At the PBEsol on r2SCAN geometries level, Ru hopping between interstitial positions in hexagonal Hf (No. 194) (remark: the same calculation in r2SCAN missed its lab check; a lower path may be missing) shows an energy of the highest transition state relative to the substitutional impurity of 1.76 eV. According to optB86b-vdW on r2SCAN geometries, Co hopping between interstitial positions in hexagonal Zr (No. 194) (remark: the same calculation in r2SCAN missed its lab check; a lower path may be missing) has an energy of the highest transition state relative to the substitutional impurity of 0.07 eV. According to optB86b-vdW on r2SCAN geometries, Si hopping between interstitial positions in cubic Ta (No. 229) (remark: the same calculation in r2SCAN missed its lab check) has an energy of the highest transition state relative to the substitutional impurity of 3.37 eV.